First-principles data

With HSE06 on r2SCAN geometries, we obtain for a Zn atom (bonded to 3 O and 1 H; to 4 O without the defect; 1.85 Å from the defect) at interstitial H (charge -1; as H on metal; nearest metals Zn at 1.6 Å, Zn at 1.8 Å, Ga at 2.5 Å, Zn at 3.1 Å and In at 3.2 Å) in non-crystalline In–Ga–Zn oxide with [In]:[Ga]:[Zn] = 1:3:6 (remark: such values missed their lab check; a learned potential made the glass; usually not the lowest form at this charge) a quadrupole coupling C_Q of ⁶⁷Zn of 24.4 MHz. With RPBE, we obtain for GB diffusion of Ru in the Σ5 (310)[001] symmetric tilt GB of fcc Cu (remark: the same calculation in r2SCAN missed its lab check) an activation energy including any defect formation (along [001]) of 1.04 eV. With LDA, we obtain for Sc-substituted perovskite BaTiO$_3$ (1 Sc_Ti + 1 H_i per 8 f.u.) (most stable configuration found, fully relaxed, P1 symmetry, pseudocubic a ≤ b ≤ c) (remark: the same calculation in r2SCAN+rVV10 missed its lab check; the cell is polar, so this may be a frozen ferroelectric's response) a soft-mode frequency along a of 82 cm-1, a soft-mode frequency along b of 146 cm-1, a soft-mode frequency along c of 169 cm-1, a soft-mode share of the ionic permittivity along a of 0.61, a soft-mode share of the ionic permittivity along b of 0.22 and a soft-mode share of the ionic permittivity along c of 0.15. With HSE, we obtain for N$_\text{i}$-Fe$_\text{Ga}$ in hexagonal GaN (charge -1, spin 3/2, about Cs symmetry, nucleus: N with 1 N at 1.39 Å, 2 Ga at 1.86 to 2.03 Å and 1 Fe at 1.91 Å, part of the defect, 1.91 Å from the atom with the most spin, mean of 2 alike) a principal ¹⁴N hyperfine value (smallest in size) of 3.06 MHz, a principal ¹⁴N hyperfine value (middle in size) of 3.40 MHz, a principal ¹⁴N hyperfine value (largest in size) of -5.77 MHz and a core-polarization part of the isotropic ¹⁴N hyperfine coupling of 2.84 MHz. With PBEsol on r2SCAN+rVV10 geometries, we obtain for a shorted capacitor of polar (Pca21) Hf0.5Zr0.5O2 (001) on Ti-ended TiN(111) and under Pd(111) (8 cation planes thick, ordered alloy, rock-salt TiN and fcc Pd strained to fit the film, abrupt single-domain model, polarization counted from cubic fluorite, polarized away from the top interface) (remark: the same calculation in HSE06 missed its lab check; the top electrode is strained by up to 5.4%; the film became distorted at an interface) an electron barrier (interface that the polarization points away from) of 1.86 eV, an electron barrier (interface that the polarization points toward) of 0.33 eV, a hole barrier (interface that the polarization points away from) of 2.11 eV and a hole barrier (interface that the polarization points toward) of 3.65 eV. Calculations on a surface Ta atom (bonded to 5 N, and to C of the adsorbate; 0.5 Å below the adsorbate-free surface's top heavy atom; one of 2 alike) beside intact adsorbed Ru(EtCp)2 on distorted form of the adsorbate-free c-TaN(100) surface (adsorbate coverage of 0.65 per nm²) with r2SCAN on r2SCAN+rVV10 geometries (remark: the thin slab distorts; the surface is metastable, as it has a lower form; a lower magnetic state wasn't used; partly dissociated, with a bond stretched by over 18%; a bond of the surface opens) yield a Bader charge of Ta (ground state) of 2.00 e and a Bader charge of Ta (with the core hole, counting its charge) of 1.46 e. Calculations on v$_\text{O}$-Si$_\text{Hf}$ in ZrHfO$_4$ [#7] (polar orthorhombic phase, Hf and Zr in alternate (001) planes, charge +2, at a 3-fold site of O, C1 symmetry, local vibrational mode: the highest of 2, mainly a stretch of O-Si) with r²SCAN (remark: its lab check passed, but had no case like this) yield an isotope shift of the harmonic wavenumber (³⁰Si in place of ²⁸Si at the defect's Si) of -7.4 cm-1 and an isotope shift of the harmonic wavenumber (¹⁸O in place of ¹⁶O at an O 1.67 Å from the defect's Si) of -19.9 cm-1. With PBE0-D3(BJ)/SMD//B3LYP-D4, we obtain for the cleavage of the Si-O bond of Si(SiH$_3$)$_3$-OH, a cluster model of silicon, by H₂O in aqueous solution (pure water, 3 explicit water molecules added, via the associative pathway) (remark: this method missed its lab check; the change with temperature is unreliable) a log10 of the Eyring rate per bond in s⁻¹ (80 °C, in pure water) of -2.7 and a log10 of the Eyring rate per bond in s⁻¹ (160 °C, in pure water) of -1.5. Calculations on polar orthorhombic (Pca21) ZrO2 with N on 3.12% of the anion sites and Cl on 3.12% of the anion sites (stress-free, Zr32O60N2Cl2 cell, uniform polarization reversal with the polar and spacer layers swapping roles) with HSE06 on r2SCAN+rVV10 geometries (remark: not checked against measurements) yield a switching barrier of 59.0 meV per formula unit. With r²SCAN, we obtain for a Be$_\text{Ni}$ center in Ni$_3$Si [#221] (chemical potentials bounded by the elemental phases or spontaneous vacancy formation, competing compounds not considered) (remark: not checked against measurements) a solution energy (Ni-rich, Be from bulk Be) of -0.28 eV and a solution energy (Si-rich, Be from bulk Be) of -0.86 eV. Calculations on the reaction Ge-S + H2 → Ge-H + H-S of one molecule with one Ge-S bond in amorphous GeS2 (at one 2.33 Å bond picked for a low transition state, with the attacked Ge bonded to 4 S, and the leaving S to 3 Ge at angles of 76° and 81° to the bond) with r2SCAN+rVV10 (remark: a learned potential made the glass) yield a zero-point correction to the energy of the molecule beside the bond before it reacts (relative to the free gas and the empty glass) of 0.04 eV and a zero-point correction to the reaction energy (from the free gas and the empty glass) of 0.16 eV. With ωB97M-V//ωB97X-D3(BJ), we obtain for the gas-phase dissociative ionization e⁻ + Zr(OMe)4(SMe2) → Zr(OMe)4 + Me2S⁺ + 2 e⁻ (remark: not checked against measurements) a thermochemical threshold energy at 0 K of 8.95 eV. Calculations on a regular Si-Si bond with added H and NH2 near the interface of nitrided SiO2 on Si(001) (depth in Si = 1.2 Å, relative to interface 1) with r²SCAN (remark: one site in one model; this method missed its lab check) yield a N-H bond length (charge state 0) of 1.013 Å, a harmonic N-H stretch wavenumber (charge state 0) of 3528 cm-1, an anharmonic N-H stretch wavenumber (charge state 0) of 3382 cm-1, a harmonic N-D stretch wavenumber (charge state 0) of 2578 cm-1 and an anharmonic N-D stretch wavenumber (charge state 0) of 2499 cm-1. With HSE, we obtain for a F$_\text{As}$ center in zincblende GaAs (overall spin moment 1 μB when the defect charge is +1, 0 μB when it is 0) (remark: one charge is never the lowest (negative U); it has rearranged away from the named sites; from an extrapolated curve; such values missed their lab check) a relaxation energy (charge +1, from the geometry of charge 0) of 0.72 eV. Calculations on a short-circuited TiN(111)/Al$_{0.86}$B$_{0.14}$N(0001)/TiN(111) capacitor with a wurtzite film and Ti-terminated electrodes (8 cation planes thick, ordered alloy with zigzag chains of the rarer cation, rock-salt TiN strained to fit the film, single domain, at the interface that the polarization points toward) with r2SCAN+rVV10 (remark: not checked against measurements; an interface reacted; the film reconstructed here) yield an areal density of contacts from the film's N to the electrode's Ti of 5.4 per nm², a shortest length of contacts from the film's N to the electrode's Ti of 2.09 Å, a mean length of contacts from the film's N to the electrode's Ti of 2.14 Å, an areal density of contacts from the film's Al to the electrode's Ti of 25.1 per nm², a shortest length of contacts from the film's Al to the electrode's Ti of 2.72 Å and a mean length of contacts from the film's Al to the electrode's Ti of 2.97 Å. With ωB97M-V/C-PCM//B3LYP-D4, we obtain for the aqueous cleavage of the Si-Si bond of SiH(OSiH3)2-SiH3 (a cluster model of silicon's native oxide) by F⁻ with NH4⁺ (3 more waters included explicitly, 1 mol dm⁻³ etchant with its components already associated, proceeds associatively) (remark: this method missed its lab check) a Gibbs energy of the product complex relative to the separated reactants (25 °C) of -94.7 kJ/mol.